First-principles data

compound	system	theory	remark	quadrupolar coupling constant of ⁹¹Zr [MHz]	η_EFG	net spin within the atom's Voronoi cell [electrons]	atomic s spin population ρs (PAW sphere) [electrons]	integrated d spin density inside the atomic PAW sphere [electrons]
baddeleyite (zirconia)	yttrium-aluminum pair (YZr–AlZr), charge -1, spin 1/2, about C1 symmetry, nucleus: Zr with 7 O at 2.08 to 2.22 Å, 3.2 Å from the atom with the most spin	hybrid DFT (HSE06)	this charge is never the stable one	-22.3	0.62	-0.005	-0.001	-0.003